Calculated properties

crystal & symmetry & case & theory & result \\
\hline
cubic diamond (carbon) & - & Cu_C & HSE06 hybrid DFT & shortest Cu–C bond length, q = +1 1.79 Å; copper displacement from the lattice site in the +1 charge state 0.05 Å; shortest Cu–C bond length, q = 0 1.79 Å; copper displacement from the lattice site in the 0 charge state 0.00 Å; shortest Cu–C bond length, q = -1 1.76 Å; copper displacement from the lattice site in the -1 charge state 0.09 Å \\
3C-SiC & F-43m & Cu on Si's site & DD-RSH-CAM & shortest Cu–C bond length, q = -2 2.02 Å; copper displacement from the lattice site in the -2 charge state 0.01 Å \\